We ran transition-state theory with Eckart tunneling on ωB97M-V//ωB97X-D3(BJ) on the gas-phase protolysis Rh(acac)3 + HCl → Rh(acac)2Cl + Hacac (Hacac: acetylacetone (enol), acac: acetylacetonate) (remark: this method missed its lab check on rates) and found that its log10 rate constant (cm3 molecule-1 s-1, 100 °C, high-P limit) is -26.6, its log10 rate constant (cm3 molecule-1 s-1, 200 °C, high-P limit) is -23.7, its log10 rate constant (cm3 molecule-1 s-1, 300 °C, high-P limit) is -21.8 and its log10 rate constant (cm3 molecule-1 s-1, 400 °C, high-P limit) is -20.4.
We ran DFT-r2SCAN on an H atom (neighbours In at 1.73 Å (which has 3 O), In at 2.08 Å (5 O); nearest O at 2.40 and 2.80 Å) at an O vacancy holding one H (charge -1; as H on metal; the missing O was bonded to 3 In and 1 Zn; nearest metals Zn at 1.5 Å, Zn at 1.7 Å, Zn at 1.8 Å, Zn at 2.4 Å and Zn at 3.2 Å) in amorphous InGaZnO$_{4}$ (remark: such values missed their lab check, which had only other elements; a learned potential made the glass; metals trap two of the electrons, and in HSE06 such forms are almost never as stable as charge +1; includes a lasting rearrangement of the glass) and found that its nuclear quadrupole coupling constant C_Q of ²H is 0.075 MHz and its asymmetry parameter η of the electric field gradient tensor is 0.07.
We ran DFT (LDA) on Zn and Hf co-doped wurtzite Al$_{0.75}$Sc$_{0.25}$N (4.17% and 4.17% of cation sites, respectively) (stress-free, one quasi-random Al32Sc12Hf2Zn2N48 cell) (remark: not checked against measurements) and found that its a lattice parameter is 3.230 Å and its unit-cell edge c is 4.949 Å.
We ran DFT-HSE06 on yttrium on the silicon site ($\mathrm{Y_{Si}}$) in beta-silicon nitride (P6$_{3}$/m, hexagonal) (charge -2, spin 1/2, about Cs symmetry, nucleus: N with 2 Si at 1.62 to 1.65 Å and 1 Y at 2.11 Å, 2.11 Å from the atom with the most spin, mean of 2 alike) (remark: this charge is never the stable one) and found that its isotropic ¹⁴N hfcc is 9.99 MHz, its dipolar hyperfine coupling T of ¹⁴N (A∥ = A$_{iso}$ + 2T) is 1.09 MHz, its ∫(ρ↑ − ρ↓) dV over the atom's Voronoi cell is 0.038 electrons, its net s-electron spin within the atom's projector augmented-wave sphere is 0.003 electrons and its site-projected net spin of p character (PAW sphere) is 0.006 electrons.
When a ferroelectric Pca2_1 Hf$_{0.5}$Zr$_{0.5}$O$_{2}$(001) film sandwiched between Mo(110) electrodes under short-circuit conditions (8 cation planes thick, ordered alloy, bcc Mo strained to fit the film, abrupt single-domain model, polarization counted from cubic fluorite, with 1/2 O removed and 1/2 N added for each outermost cation at its top interface, polarized toward the top interface) is calculated with TASK on r2SCAN+rVV10 geometries (remark: the same calculation in HSE06 missed its lab check), the electron barrier height for polarization directed away from the interface is 1.94 eV, the n-type SBH (polarization into the interface) is 1.65 eV, the hole barrier Φ$_{h}$ at the interface with negative bound polarization charge is 3.42 eV and the p-type SBH (polarization into the interface) is 3.70 eV.
When the reaction H(g) + CH3* → CH2* + H2(g) (abstraction by a radical) at a surface Si atom at a step's edge on 4H-polytype SiC, (000$\bar{1}$) surface with bilayer steps, remaining dangling bonds terminated by H (a neighbouring Si bears H, 2.62 nm² cell) is calculated with transition-state theory on ωB97M-V//r2SCAN+rVV10 with a CCSD(T) cluster correction (remark: r2SCAN+rVV10 missed its lab check on barriers; a barrierless path may exist), the common logarithm of the barrier-crossing frequency per free site, in s⁻¹, from the gas at 1 Torr and 1100 °C is 4.1, the common logarithm of the barrier-crossing frequency per free site, in s⁻¹, from the gas at 1 Torr and 1350 °C is 4.3 and the common logarithm of the barrier-crossing frequency per free site, in s⁻¹, from the gas at 1 Torr and 1600 °C is 4.5.
When lanthanum and niobium co-doped ZrO$_{2}$, monoclinic P21/c polymorph, 12.5% and 12.5% of cation sites respectively (stress-free, one quasi-random Zr24La4Nb4O64 cell) is calculated with DFT (LDA) (remark: not checked against measurements), the shortest lattice parameter of the pseudocubic cell is 5.127 Å, the middle pseudocubic lattice parameter is 5.238 Å and the largest pseudocubic lattice parameter is 5.248 Å.
When (cyclopentadienyl)trimethoxohafnium adsorbed on a full inhibitor layer of butanethiol (bound by BuSH → C4H9S* + ½ H2; 5.7 per nm²), less one molecule per cell, on bare Ru(0001) slab (1.57 nm² cell, gas at 10 Pa) is calculated with transition-state theory on rev-vdW-DF2//r2SCAN+rVV10 (remark: not checked against measurements; with estimated vibrations), the base-10 logarithm of the equilibrium fractional coverage of the intact adsorbate at 250 °C, without reactions is -10.1.
We ran HISS on potassium on the gallium site ($\mathrm{K_{Ga}}$) in gallium nitride (GaN) (net spin 0 μB at charge +2 and 1 μB at charge +1) (remark: the spin is unsure; may be a broken-symmetry spin state; such values missed their lab check) and found that its vertical emission energy for radiative capture of an electron by the defect in charge state +2 is 2.57 eV and its optical ionization energy (vertical) for hole detrapping from charge +2 is 1.49 eV.
We ran rev-vdW-DF2 with HSE06 band edges on Sb on Zr's site in monoclinic ZrO2 (P21/c) (with the pure elements as reservoirs) (remark: not checked against measurements) and found that its E$_{form}$ (E$_{F}$ at midgap) is 7.19 eV and its ground-state defect charge for E$_{F}$ − E$_{V}$ = E$_{g}$/2 is 1 e.
When interstitial hydrogen in amorphous indium gallium zinc oxide (In:Ga:Zn = 1:3:6) (mean over sites) is calculated with DFT-r2SCAN (remark: a learned potential made the glass; not checked against measurements; the RPA puts such levels lower in energy; some of its traps are shallow in r2SCAN, and may ionise in a larger cell), the (1+/1−) CTL below the CBM is -0.64 eV and the +1/-1 defect level depth below the conduction band edge (positive = below E$_{C}$), after any hop to a lower-energy site in each charge state is -0.65 eV.
We ran r2SCAN+rVV10 on the reaction Mo-[C3H7Si]* + MoO2Cl2 → Mo-MoOCl2(O[C3H7Si])* at a full inhibitor layer of trichloro(propyl)silane (bound by Si(nPr)Cl3 → SiC3H7* + 3 Cl*; 2.0 per nm²) on bare Mo(110) (1.54 nm² cell) (remark: not checked against measurements; from a constrained structure, not a true saddle; the top may be a constrained point on the way into the layer) and found that its E$_{TS}$ − E(separated reactants) is -0.51 eV.
We ran r2SCAN-D4//PBE0-D3(BJ) on the gas-phase reaction Rh(EtCp)(chd) + H2 → RhH(chd) + EtCpH (chd: 1,3-cyclohexadiene) (remark: not checked against measurements; the saddle lies below the separated products; oxidative addition wasn't searched) and found that its ΔH‡ (298 K), one step, relative to separated reactants is 164.1 kJ/mol.
When the etch step *WO + *F → WOF(g) (the W is an adatom, and takes F from the terrace) on W(110) with 0.9×10¹⁴ F/cm² on its terrace (1.13 nm² cell) is calculated with r2SCAN+rVV10, the zero-point energy correction to the barrier height is -0.02 eV.
When a Ga atom (bonded to O of the surface) of reacted GaMe (split into GaHO (with OH from the slab, with no bond to the surface) and CH3 (on Si)) on low-cristobalite SiO$_{2}$ (101) facet terminated by single silanols at 4.9/nm² (coverage 0.61 per nm²) is calculated with HSE06 ΔSCF on r2SCAN+rVV10 geometries (remark: not checked against measurements; other products may be lower), the core-level Ga 2p3/2 binding-energy shift (relative to Ga bonded to C in gaseous GaMe) is -0.26 eV.
We ran transition-state theory with Eckart tunneling on PBE0-D3(BJ)//ωB97X-D3(BJ) on the gas-phase abstraction AlCl3 + SiH3 → AlCl2 + SiH3Cl and found that its log10 rate constant (cm3 molecule-1 s-1, 100 °C, high-P limit) is -14.7, its log10 rate constant (cm3 molecule-1 s-1, 200 °C, high-P limit) is -14.4, its log10 rate constant (cm3 molecule-1 s-1, 300 °C, high-P limit) is -14.2 and its log10 rate constant (cm3 molecule-1 s-1, 400 °C, high-P limit) is -14.1.
When Ca and Zr co-doped wurtzite AlN (8.33% and 8.33% of cation sites, respectively) ((0001) film at -3% biaxial strain, one quasi-random Al40Ca4Zr4N48 cell) is calculated with DFT (LDA) (remark: the same calculation in r2SCAN+rVV10 missed its lab check), the high-frequency relative permittivity ε$_{∞}$ perpendicular to c is 5.04 and the ε$_{∞}$,∥ is 5.31.
When the Ru-N pair (Ru on Cu's site and interstitial N) in Cu (Fm-3m) (108-site supercell, 1.86 Å apart, sharing 4 host neighbours, N beside 5 Cu) is calculated with DFT-r2SCAN (remark: not checked against measurements), the E$_{b}$ (positive if bound) is 0.615 eV.
We ran LAK on r2SCAN geometries on an O atom (bonded to 1 In, 1 Ga and 1 Zn; 3.22 Å from the defect) at an O vacancy holding one H (charge +1; as H on metal; the missing O was bonded to 2 In and 2 Zn; nearest metals Zn at 1.8 Å, Zn at 2.0 Å, In at 2.3 Å, In at 2.6 Å and Ga at 3.4 Å) in amorphous oxide with a metal composition of In:Ga:Zn = 2:1:1 (remark: such values missed their lab check; a learned potential made the glass) and found that its ¹⁷O quadrupole coupling C_Q (eQV_zz/h) is 4.17 MHz.
We ran HSE06 on r2SCAN geometries on lead interstitial in amorphous InGaZnO$_{4}$ (charge +2, mean over cells) (remark: not checked against measurements; a learned potential made the glass; a lower path may be missing) and found that its overall barrier to travel 10 Å from the most stable position is 2.94 eV.
We ran DFT-r2SCAN on 1:1:1 amorphous In-Al-Zn oxide (In:Al:Zn atomic ratio) (remark: a learned potential made the glass; not checked against measurements) and found that its mean number of nearest neighbours around O is 3.42.
When nitrogen on the silicon site ($\mathrm{N_{Si}}$) in zincblende SiGe (an ordered alloy, charge 0, spin 1/2, about Td symmetry, nucleus: Ge with 4 Si at 2.40 Å, 5.71 Å from the atom with the most spin, mean of 12 alike) is calculated with r2SCAN on HSE06 geometries (remark: the isotropic part lacks core polarization), the ⁷³Ge isotropic HF parameter a is -1.55 MHz and the anisotropic ⁷³Ge hyperfine coupling constant b (A∥ = a + 2b) is -0.01 MHz.
When a single Rh adatom at a B step (with a triangular microfacet), with Ag in every second site of its edge, of Rh(111) is calculated with r2SCAN+rVV10 (remark: this method missed its lab check on barriers; the adatom is metastable, as it's lower once it enters or rearranges the surface; the slab's magnetism may be an artefact; the added element's arrangement is assumed), the energy barrier for adatom hops across the upper terrace is 0.250 eV, the step-edge diffusion barrier (hopping along the step's foot) is 0.666 eV, the energy barrier for an adatom at the upper step edge to hop down to the lower terrace is 1.293 eV, the Ehrlich–Schwoebel barrier for hopping (step-descent saddle energy minus terrace saddle energy) is 1.019 eV, the energy barrier for an adatom at the upper step edge to descend by exchange with a step-edge atom is 0.219 eV and the saddle-point energy for step descent by exchange relative to the terrace-diffusion saddle point is -0.055 eV.
We ran r2SCAN+rVV10 on In-substituted wurtzite GaN (8.33% cation-site substitution) ((0001) film at +2% biaxial strain, one quasi-random Ga44In4N48 cell) and found that its (Z*$_{11}$ + Z*$_{22}$)/2 of Ga, mean, with axis 3 along c is 2.68 e, its Z*$_{33}$(Ga), mean, with axis 3 along c is 2.79 e, its (Z*$_{11}$ + Z*$_{22}$)/2 of In, mean, with axis 3 along c is 2.77 e, its Z*$_{33}$(In), mean, with axis 3 along c is 2.96 e, its (Z*$_{11}$ + Z*$_{22}$)/2 of N, mean, with axis 3 along c is -2.69 e and its Z*$_{33}$(N), mean, with axis 3 along c is -2.80 e.
When Cr on Al's site in Al (Fm-3m) is calculated with DFT-PBEsol (remark: it's magnetic in only some functionals), the local magnetic moment of the Cr defect atom, positive when parallel to the cell's total moment is 2.00 Bohr magnetons.
When an O atom (bonded to 3 In and 1 Zn; 3.45 Å from the defect) at an O vacancy (charge 0; the missing O was bonded to 2 In and 2 Zn; nearest metals Zn at 1.5 Å, In at 1.9 Å, In at 2.4 Å, Zn at 2.6 Å and Zn at 3.0 Å) in non-crystalline In-Zn oxide of metal composition In:Zn = 1:3 is calculated with LAK on r2SCAN geometries (remark: such values missed their lab check; a learned potential made the glass; it may ionize in a larger cell; includes a lasting rearrangement of the glass), the ¹⁷O quadrupole coupling C_Q (eQV_zz/h) is 1.60 MHz.
We ran HISS on interstitial hydrogen in amorphous indium gallium zinc oxide (In:Ga:Zn = 1:1:2) (32 sampled sites that can trap electrons, Fermi level at the conduction band minimum) (remark: a learned potential made the glass) and found that its proportion of sites with equilibrium charge state +1 is 94 % and its proportion of sites with equilibrium charge state -1 is 6 %.
When gaseous Ru(PH3) (name: (phosphine)ruthenium) is calculated with B2GP-PLYP-D3(BJ)//ωB97X-D3(BJ) (remark: not checked against measurements; a ground state's spin is unsure), the vertical detachment energy of the anion is 0.57 eV.
When the Ti(NH$_{2}$)Br$_{2}$* + H* → Ti(NH$_{2}$)Br* + HBr* step on the (100) surface of TiN with mixed N/Ti termination is calculated with RPBE//rev-vdW-DF2 (remark: the saddle is only one stage's, and another may be higher; freeing the products takes more than this barrier; DFT didn't follow the whole path; a reactant or product has no intact minimum), the activation barrier from reactants adsorbed at infinite separation is 2.03 eV.
When the gas-phase dissociation GeH2Ph⁺ → GeHPh + H⁺ is calculated with ωB97M-V//ωB97X-D3(BJ) (remark: not checked against measurements), the ΔE$_{diss}$(0 K) is 8.91 eV.
When the NiSi(010) slab with one Ti atom substituted at the Ni site 1.6 Å below its Ni/Si-terminated surface (axes b < a < c) is calculated with rev-vdW-DF2 (remark: this method missed its lab check on pure metals; a host atom moved far off its site), the formation energy of substitutional Ti on the Ni site, referenced to solid Ti and ferromagnetic solid Ni is 0.49 eV and the solute segregation energy (zero at the corresponding site 5.0 Å deep, negative where this site is more stable) is -0.86 eV.
When a substitutional yttrium impurity ($\mathrm{Y_{Ge}}$) in germanium (Ge) (charge -1, Y relaxed off the site, no free-carrier scattering, 1e20 defects/cm³) is calculated with PBEsol (partly with r2SCAN force constants) + T-matrix and Boltzmann transport (remark: the same calculation in r2SCAN missed its lab check on dopants that give free carriers; from a small supercell, whose images affect the defect strongly; the host's gap nearly or wholly closes in this functional; rough, as an atom is too loosely held to be harmonic; rough, as it relaxed to another structure than r2SCAN's; that move may be an artifact of one k-point; rough, as its distortion may be an artifact of one k-point), the mode-averaged phonon-defect scattering rate at 0.5 THz with only the interatomic force constants (IFCs) perturbed is 0.67 ns⁻¹, the mode-averaged phonon-defect scattering rate at 1 THz with only the interatomic force constants (IFCs) perturbed is 69 ns⁻¹, the mode-averaged phonon-defect scattering rate at 1.5 THz with only the interatomic force constants (IFCs) perturbed is 100 ns⁻¹, the mode-averaged phonon-defect scattering rate at 2 THz with only the interatomic force constants (IFCs) perturbed is 110 ns⁻¹, the mode-averaged phonon-defect scattering rate at 3 THz with only the interatomic force constants (IFCs) perturbed is 110 ns⁻¹ and the mode-averaged phonon-defect scattering rate at 4 THz with only the interatomic force constants (IFCs) perturbed is 100 ns⁻¹.